First-principles data

At the DFT (PBEsol) level, Fe6Al2O in Fm-3m shows a formation energy of -0.28 eV/atom. At the DFT (PBEsol) level, Ta₂Nb₂Ru₅Co in C2/m (remark: doubtful: it relaxed to a cell whose proportions differ from the given one's by over 8%) shows a density of states within about 0.4 eV of the Fermi level of 0.642 states/eV per atom and an energy relative to the Cm order with 80% unlike pairs of 4.963 meV/atom. At the r2SCAN meta-GGA level, CaAgTeF in P4/nmm (-1% uniaxial strain along [001]) (remark: doubtful) shows a hole mass (harmonic mean over directions) of 0.511 m_e. According to DFT (PBEsol), BaRhCoSn₂ in P4/nmm has a formation energy of -0.39 eV/atom. According to PET-MAD-S 1.6 (machine-learned potential), Cs4RbKP2 in P-6m2 has an elastic constant C44 of 5.92 GPa, a Poisson's ratio (Hill average) of 0.344, a longitudinal speed of sound in a polycrystal of 2.304 km/s, a transverse speed of sound in a polycrystal of 1.123 km/s and an elastic Debye temperature of 107.1 K. According to EV93, ordered GaSe₀.₇₅S₀.₂₅ in P6₃mc (uniaxial strain ε = -2.4% along [11̄00]) has an electron effective mass of 0.48 m_e. At the r2SCAN+rVV10 level, ordered VSnS₃.₅Se₀.₅ in P3m1 shows a magnetic moment of 0.17 μB/atom. At the r2SCAN meta-GGA level, La2Ga2ZnCd in P-3m1 shows a density of states within about 0.4 eV of the Fermi level of 0.652 states/eV per atom.